DFT results

MnAgCuAl (space group F-43m), (001)-plane biaxial strain: -1% by MACE-MPA-0 (machine-learned potential) → E_strain 0.321 meV atom⁻¹, mean biaxial stress (tension positive) -0.313 GPa
pseudobrookite magnesium dititanate, shear strain of +5.4% between the [010] and [100] directions by SevenNet-0 (machine-learned potential) → E_strain 5.155 meV atom⁻¹, σ_shear 2.617 GPa
CeFeSi (space group P4/nmm), (001) plane strained biaxially by +2.25%, remaining dimensions unchanged by PET-OMat-S (machine-learned potential) → E_strain 12.18 meV atom⁻¹, mean biaxial stress (tension positive) 4.527 GPa
MgZn2O3 (space group I-4m2), (110) plane strained biaxially by +2%, remaining dimensions unchanged by DFT-PBEsol → E_strain 7.609 meV atom⁻¹, mean biaxial stress (tension positive) 5.213 GPa
SrCu (space group R-3m), (0001)-plane biaxial strain: -0.75% by PET-OMat-S (machine-learned potential) → E_strain 0.661 meV atom⁻¹, mean biaxial stress (tension positive) -0.462 GPa
Cs2Lu2Bi2S (space group I4/mmm), +2.4% uniaxial strain along [100] by PET-OMat-S (machine-learned potential) → E_strain 4.904 meV atom⁻¹, axial stress under uniaxial loading (tensile positive) 1.642 GPa
ordered PtSe0.125S0.875 (space group P1), uniaxially strained by +0.8% along [010] by CHGNet 0.3.0 (machine-learned potential) → E_strain 0.167 meV atom⁻¹, axial stress under uniaxial loading (tensile positive) 0.343 GPa
3R-molybdenum disulfide, shear strain of +2.25% between the [11-20] and [0001] directions by PET-OMat-S+D3(BJ) (machine-learned potential) → E_strain 0.369 meV atom⁻¹, σ_shear 0.299 GPa
Ti4Mo3 (space group C2/m), (100)-plane biaxial strain: +3% by SevenNet-l3i5 (machine-learned potential) → E_strain 9.914 meV atom⁻¹, mean biaxial stress (tension positive) 3.228 GPa
ordered Ta0.5Nb0.5As (space group Imm2), (001)-plane biaxial strain: -1.2% by PET-OMat-S (machine-learned potential) → E_strain 5.020 meV atom⁻¹, mean biaxial stress (tension positive) -3.808 GPa
In4Al2NAs5 (space group P3m1), (0001)-plane biaxial strain: -2% by DFT-PBEsol → E_strain 8.100 meV atom⁻¹, mean biaxial stress (tension positive) -2.653 GPa
nickeline (NiAs) (space group P63/mmc), +1.5% biaxial strain in the (0001) plane by CHGNet 0.3.0 (machine-learned potential) → E_strain 3.000 meV atom⁻¹, mean biaxial stress (tension positive) 1.937 GPa
Ba2PtNi3 (space group R-3m), uniaxially strained by +1% along [0001] by PET-OMat-S (machine-learned potential) → E_strain 0.534 meV atom⁻¹, axial stress under uniaxial loading (tensile positive) 0.882 GPa
AgSbGa2S5, nanosheet, biaxial in-plane strain ε = -1% by PET-OMat-S (machine-learned potential) → E_strain 1.106 meV atom⁻¹, mean in-plane 2D stress (positive = tensile) -1.189 N/m
In3Al2P2N2As (space group Pm), +3% [001] uniaxial strain, lateral dimensions fixed by DFT-PBEsol → E_strain 8.392 meV atom⁻¹, axial stress under uniaxial loading (tensile positive) 4.661 GPa
Ti3InN (space group Pm-3m), +1% biaxial strain in the (001) plane by DFT-r2SCAN → E_strain -1.658 meV atom⁻¹, mean biaxial stress (tension positive) -0.365 GPa
TiS3 (titanium trisulfide) (space group P2_1/m), shear strain of +3% between the [010] and [001] directions by DFT (LDA) → E_strain 1.356 meV atom⁻¹, σ_shear 0.836 GPa
B2 AgSc, (001)-plane biaxial strain: +1% by PET-OMat-S (machine-learned potential) → E_strain 0.619 meV atom⁻¹, mean biaxial stress (tension positive) 0.503 GPa
SrAg2GeS2Se2 (space group P1), -3% biaxial strain in the (010) plane, other dimensions held by DFT-PBEsol → E_strain 15.79 meV atom⁻¹, mean biaxial stress (tension positive) -3.728 GPa
LiCa2AgCl6 (space group R3), (0001)-plane biaxial strain: -1% by AM05 → E_strain 0.616 meV atom⁻¹, mean biaxial stress (tension positive) -0.409 GPa
36H-SiC (space group P3m1), +1.5% uniaxial strain along [0001] by EDIP (force field) → E_strain 2.957 meV atom⁻¹, axial stress under uniaxial loading (tensile positive) 6.086 GPa
ScPd6Sb (space group P4/mmm), (100)-plane biaxial strain: +2.4% by SevenNet-l3i5 (machine-learned potential) → E_strain 13.69 meV atom⁻¹, mean biaxial stress (tension positive) 5.424 GPa
CdHg2S2Se (space group R3m), (0001)-plane biaxial strain: -2.25% by DFT-r2SCAN → E_strain 7.961 meV atom⁻¹, mean biaxial stress (tension positive) -2.027 GPa
C14H18Au2Cl4N2 (space group C2/m), (001) plane strained biaxially by +1.5%, remaining dimensions unchanged by r2SCAN+D3(BJ) → E_strain 0.483 meV atom⁻¹, mean biaxial stress (tension positive) 0.446 GPa
Hg4SSe2Te (space group R3m), (10-10)-plane biaxial strain: -0.75% by SevenNet-0 (machine-learned potential) → E_strain 0.484 meV atom⁻¹, mean biaxial stress (tension positive) -0.334 GPa
Cd4Pd2GaAl (space group P-6m2), (0001)-plane biaxial strain: +1.2% by r2SCAN-L (remark: doubtful) → E_strain 2.662 meV atom⁻¹
PoSe3 (space group Im-3m), (001)-plane biaxial strain: +1.5% by PET-MAD-S 1.6 (machine-learned potential) → E_strain 4.254 meV atom⁻¹, mean biaxial stress (tension positive) 1.726 GPa
Fe2Pt3Ni2 (space group Cm), -3% biaxial strain in the (010) plane, other dimensions held by PET-OMat-S (machine-learned potential) → E_strain 29.49 meV atom⁻¹, mean biaxial stress (tension positive) -13.62 GPa
Mg2SnSiN4 (space group I-4), -4.5% biaxial strain in the (001) plane, other dimensions held by PBEsol+D3 → E_strain 54.71 meV atom⁻¹, mean biaxial stress (tension positive) -17.47 GPa
Fe3Co3Pt2 (space group Fmmm), (010)-plane biaxial strain: -2.25% by SevenNet-l3i5 (machine-learned potential) → E_strain 13.36 meV atom⁻¹, mean biaxial stress (tension positive) -7.936 GPa
MgSn5O6 (space group P4mm), (001)-plane biaxial strain: +2% by MACE-MPA-0+D3(BJ) (machine-learned potential) → E_strain 5.704 meV atom⁻¹, mean biaxial stress (tension positive) 2.385 GPa
Nb4MoSi3C8 (space group P3m1), (0001)-plane biaxial strain: +0.8% by PET-OMAD-S (machine-learned potential) → E_strain 1.553 meV atom⁻¹, mean biaxial stress (tension positive) 2.487 GPa